First-principles data

Within DD-RSH-CAM, vanadium substituting for aluminum in luzonite Ga<sub>0.75</sub>Al<sub>0.25</sub>As (P-43m) (ordered phase of the alloy) is found to have a r<sub>min</sub>(V–As), charge state q = 0 of 2.49 Å, a V dopant offset from the lattice site at q = 0 of 0.01 Å, a r<sub>min</sub>(V–As), charge state q = -1 of 2.52 Å and a V dopant offset from the lattice site at q = -1 of 0.16 Å.